HSE06 gives Hf3Pt2NiGe3 (space group P3m1) a computed energy band gap of 1.05 eV.
PBEsol gives NaAu3HfTe4 (space group P-43m) (under biaxial strain of +2.4% in the (001) plane) a CBM effective mass of 0.11 mₑ.
BEEF-vdW predicts that RhAsS (space group Pmn2_1) has an incompressibility of 127 GPa.
r²SCAN predicts that YSc2InN (space group P4/mmm) has a mean atomic volume of 19.3 A^3/atom.
r²SCAN gives SnGe2SeTe2 (space group P-3m1) (under biaxial strain of +1% in the (11-20) plane) a perpendicular strain ε_⊥ along the (11-20) normal of -0.583 %.
SCAN predicts that RbCoF3 (space group P4/mmm) (remark: doubtful: it includes the strain energy of another functional's geometry) has a formation energy from the elements of -2.56 eV/atom.
PBEsol gives CuAlSTe (space group Pmm2) (remark: doubtful: it relaxed to a cell whose proportions differ from the given one's by over 8%) a mean atomic volume of 22.2 A^3/atom.
r²SCAN+D3(BJ) predicts that TaNb2Se6H3 (space group Cm) (Cm order with 33% unlike pairs) has an energy per atom referenced to the Cm-ordered phase with 67% unlike pairs of 0.387 meV/atom.
PBEsol predicts that orthorhombic AgCNS (space group Pnnm) (+2% biaxial strain in the (001) plane) has a CBM effective mass of 0.66 mₑ.
r²SCAN predicts that MoCoPt2 (space group P4/mmm) (remark: doubtful) has a mean atomic volume of 14.3 A^3/atom.
r²SCAN gives NiCo3Si8 (space group Cmmm) a lattice parameter along the a axis of 7.533 angstrom, a unit-cell edge length b of 10.65 angstrom, a c-axis length of 3.759 angstrom, a mass density of 5.070 g/cm3, an average nearest-neighbour interatomic distance of 2.294 angstrom and a minimum first-shell distance around Co of 2.289 angstrom.
HSE06+D3 predicts that ordered Al0.5In0.25Ga0.25Se0.5S0.5 (space group P1) has a mean atomic volume of 26.2 A^3/atom.